DFT results

[r²SCAN+rVV10 with HSE06 band edges] Mo(110)–TiO2-terminated BaTiO3(001) (cubic perovskite type) interface: n-type barrier height = 0.07 eV
[r²SCAN with HSE06 band edges] YGa–GaN(10-10) interface (remark: this method failed its lab check): n-type barrier height = 0.92 eV, p-type barrier height = 2.23 eV
[r²SCAN+rVV10 with HSE06 band edges] TiSe2/monolayer HfS2 (remark: this method failed a lab check: a barrier's change between two contacts, against spectra): n-type barrier height = 0.587 eV, p-type barrier height = 1.466 eV
[r²SCAN+rVV10 with HSE06 band edges] NbN(10-10) (P-6m2) deposited on InSe(0001) (P63/mmc) (remark: this method failed a lab check: a barrier's change between two metals on one substrate): n-type barrier height = 1.00 eV, p-type barrier height = 0.12 eV
[r²SCAN+rVV10 with HSE06 band edges] TiTc(100) (Pm-3m) deposited on Sr3Ti2O7(001) (I4/mmm) (remark: this method failed a lab check: a barrier's change between two metals on one substrate): n-type barrier height = 0.29 eV, p-type barrier height = 3.16 eV
[r²SCAN+rVV10 with HSE06 band edges] Im-3m Li(111) on Pnma MgB4(100) (remark: this method failed a lab check: a barrier's change between two metals on one substrate): n-type barrier height = 1.04 eV, p-type barrier height = -0.36 eV
[r²SCAN+rVV10 with HSE06 band edges] Ga(010)–ThO2(110) (fluorite type) interface: n-type barrier height = 2.77 eV
[r²SCAN] interface of CoSi2(001) on Si(001), sevenfold (remark: an idealized interface; this method failed its lab check): ΦBn = 0.49 eV, ΦBp = 0.28 eV
[r²SCAN with HSE06 band edges] CoSn2 on AlN(0001) (remark: this method failed its lab check): n-type barrier height = 1.58 eV, p-type barrier height = 4.02 eV
[r²SCAN with HSE06 band edges] Sb–CdSe(000-1) interface (remark: this method failed a lab check: a barrier's change between two contacts on one III–V crystal; this method failed a lab check: a barrier's change between two nitrides or other such compounds on Si or Ge): n-type barrier height = 0.91 eV, p-type barrier height = 0.51 eV
[r²SCAN with HSE06 band edges] RhO2 on Ge(110) (remark: this method failed its lab check): n-type barrier height = 0.81 eV, p-type barrier height = -0.16 eV
[r²SCAN+rVV10 with HSE06 band edges] Mo(110) on HfO2(111) (baddeleyite structure): n-type barrier height = 1.51 eV